Calculated properties

Compound; Space group; System; Theory; Remark; Result
ordered Hf₀.₅Zr₀.₅O₂; Pc, monoclinic; V_O-Sr_Hf pair, polar orthorhombic phase, Hf and Zr in alternate (001) planes, charge +1, spin 1/2, on the O site with 2 Hf and 1 Zr at a mean 2.11 Å, about C1 symmetry, nucleus: Hf with 8 O at 2.05 to 2.83 Å, 2.83 Å from the atom with the most spin; DD-PBE0 on HSE06 geometries; this charge is never the stable one; net spin on the atom (in its Voronoi cell) -0.007 electrons
monoclinic HfO2; P21/c; N on O's site next to interstitial Cu, charge -1, spin 1/2, on the O site with 4 Hf at a mean 2.20 Å, about C1 symmetry, nucleus: Hf with 7 O at 2.09 to 2.24 Å and 1 Cu at 2.72 Å, 2.72 Å from the atom with the most spin; PBEsol on HSE06 geometries; this charge is never the stable one; net spin on the atom (in its Voronoi cell) 0.092 electrons
wurtzite AlN; P63mc; K on Al's site, charge -1, spin 1/2, about Cs symmetry, nucleus: Al with 4 N at 1.87 to 1.90 Å, 4.48 Å from the atom with the most spin, mean of 2 alike; DD-PBE0 on HSE06 geometries; -; net spin on the atom (in its Voronoi cell) 0.005 electrons
4H-CSi; -; Rhᵢ center, 4H polytype, charge +1, spin 1, about C3v symmetry, nucleus: Rh with 6 Si at 2.17 to 2.58 Å and 6 C at 2.18 to 2.33 Å, part of the defect and with the most spin; r2SCAN on HSE06 geometries; the ground state is unsure; net spin on the atom (in its Voronoi cell) 1.045 electrons
ZrSiO4; I41/amd; vacancy of O next to a vacancy of Si, charge -3, spin 1/2, about Cs symmetry, nucleus: Si with 4 O at 1.63 to 1.64 Å, 2.93 Å from the atom with the most spin; DD-PBE0 on HSE06 geometries; -; net spin on the atom (in its Voronoi cell) 0.007 electrons
antiferrodistortive O₃SrTi; -; vanadium on the titanium site, charge 0, spin 1/2, about C1 symmetry, nucleus: V with 6 O at 1.75 to 2.02 Å, part of the defect and with the most spin; DFT-HSE06; some of the distortion may be the host's own; "net spin on the atom (in its Voronoi cell) 0.940 electrons; net s spin on the atom (in its PAW sphere) 0.006 electrons; net p spin on the atom (in its PAW sphere) 0.008 electrons; net d spin on the atom (in its PAW sphere) 0.929 electrons"
zinc-blende GaAs; F-43m; C on As's site next to a vacancy of As, charge -1, spin 1/2, about C1 symmetry, nucleus: Ga with 4 As at 2.45 to 2.46 Å, 4.14 Å from the atom with the most spin; DFT-HSE06; this charge is never the stable one; "net spin on the atom (in its Voronoi cell) 0.027 electrons; net s spin on the atom (in its PAW sphere) 0.009 electrons; net p spin on the atom (in its PAW sphere) 0.012 electrons; net d spin on the atom (in its PAW sphere) 0.003 electrons"
zinc-blende InP; F4̄3m, cubic; Si_In-O_P pair, charge +1, spin 1/2, about Cs symmetry, nucleus: Si with 1 O at 1.62 Å and 3 P at 2.30 to 2.37 Å, part of the defect, 4.22 Å from the atom with the most spin; DFT-HSE06; this charge is never the stable one; "net spin on the atom (in its Voronoi cell) 0.012 electrons; net s spin on the atom (in its PAW sphere) 0.002 electrons; net p spin on the atom (in its PAW sphere) 0.006 electrons"
cubic GaP; -; Ga_P center, charge 0, spin 1, about C3v symmetry, nucleus: P with 4 Ga at 2.33 to 2.36 Å, 4.0 Å from the atom with the most spin, mean of 3 alike; DD-PBE0 on HSE06 geometries; the ground state is unsure; net spin on the atom (in its Voronoi cell) 0.023 electrons
hexagonal La₂O₃; P3̄m1, trigonal; Zr_La-Hf_La pair, charge +1, spin 1/2, about Cs symmetry, nucleus: La with 7 O at 2.39 to 2.65 Å, 4.0 Å from the atom with the most spin, mean of 2 alike; DD-PBE0 on HSE06 geometries; this charge is never the stable one; net spin on the atom (in its Voronoi cell) 0.005 electrons
β-Ga₂O₃; -; Te_O center, charge +1, spin 1/2, on the O site with 3 Ga at a mean 1.91 Å, about Cs symmetry, nucleus: Te with 4 Ga at 2.51 to 3.11 Å and 2 O at 2.74 Å, part of the defect and with the most spin; r2SCAN on HSE06 geometries; this charge is never the stable one; net spin on the atom (in its Voronoi cell) 0.534 electrons
wurtzite GaN; -; Fe_Ga-Cd_Ga pair, charge -1, spin 5/2, about Cs symmetry, nucleus: Cd with 4 N at 2.17 to 2.19 Å, part of the defect, 3.19 Å from the atom with the most spin; DD-PBE0 on HSE06 geometries; -; net spin on the atom (in its Voronoi cell) 0.012 electrons
diamond cubic Si; Fd-3m; Te on Si's site next to interstitial O, charge +1, spin 1/2, about Cs symmetry, nucleus: Si with 4 Si at 2.35 to 2.36 Å, 3.63 Å from the atom with the most spin, mean of 2 alike; r2SCAN on HSE06 geometries; probably depends on the cell's size; net spin on the atom (in its Voronoi cell) 0.012 electrons
alpha-quartz O₂Si; P3₂21, trigonal; Hf_Si-Hf_Si pair, charge -1, spin 1/2, about C1 symmetry, nucleus: Hf with 4 O at 1.93 to 1.96 Å, part of the defect, 3.04 Å from the atom with the most spin; DFT-HSE06; -; "net spin on the atom (in its Voronoi cell) 0.247 electrons; net s spin on the atom (in its PAW sphere) 0.005 electrons; net p spin on the atom (in its PAW sphere) 0.010 electrons; net d spin on the atom (in its PAW sphere) 0.110 electrons"
Ge-I; -; Mnᵢ center, at the measured lattice, charge +1, spin 2, about C3v symmetry, nucleus: Mn with 10 Ge at 2.46 to 2.89 Å, part of the defect and with the most spin; DD-PBE0 on HSE06 geometries; -; net spin on the atom (in its Voronoi cell) 3.680 electrons
rutile O₂Sn; -; Ca_Sn center, charge +1, spin 3/2, about Cs symmetry, nucleus: Sn with 6 O at 2.00 to 2.11 Å, 2.09 Å from the atom with the most spin; r2SCAN on HSE06 geometries; the ground state is unsure; net spin on the atom (in its Voronoi cell) -0.015 electrons